crystal; system; functional; remark; result
β-Si3N4(0001) surface terminated with 6.0 NH2 and 6.0 NH per nm²; band of the N-H stretch of hydrogen-bonded NH bonded to two B and Si (one mode per cell) at the reacting site after the step N-H* + B2H6 → N-B2H5* + H2, 1.5 nm² cell; DFT-PBEsol; "not checked against measurements; the product may have lower forms"; IR band intensity per simulation cell (electric field along the surface normal) 89 km/mol
AlN(0001), with NH2 on three in four of the top Al atoms and NH3 on the rest; "band of the Al-N stretch of NH3 bonded to Al (mixed with the motion of the slab's own bonds; wag of NH2 bonded to Al; 5 modes per cell), 1.0 nm² cell"; rev-vdW-DF2; "not checked against measurements; the slab has an unscreened polarization field"; IR band intensity per simulation cell (electric field along the surface normal) 4.1 km/mol
otherwise H-covered Si(001)-2×1; "band of the Si-Si stretch of SiH3 bonded to Si (mixed with the motion of the slab's own bonds; one mode per cell) at the reacting site after the step SiH3CH3(g) → SiH3* + CH3* (at the two atoms of one dimer (bare Si and bare Si)), 2.4 nm² cell"; DFT-PBEsol; "not checked against measurements; the product may have lower forms"; IR band intensity per simulation cell (electric field along the surface normal) 0.3 km/mol
amorphous InGaZnO4 slab bearing 6.9 OH per square nanometer of surface; "band of the Ga-O stretch of O bonded to Ga and Si (the higher in wavenumber of 2 such; one mode per cell) at the reacting site after the step O-H* + O-Si(SiCl3)Cl2* → (O)2Si(SiCl3)Cl* + HCl (earlier: Si2Cl6 binds at O-H and loses Cl as HCl; SiCl3 = trichlorosilyl), 1.2 nm² cell"; DFT-PBEsol; "not checked against measurements; one small patch, and a learned potential made the glass; another conformer than in r2SCAN+rVV10; a dipole slope is far from the other methods'; the product may have lower forms; rough, from few k-points"; total in-plane IR intensity per cell (both components added) 21 km/mol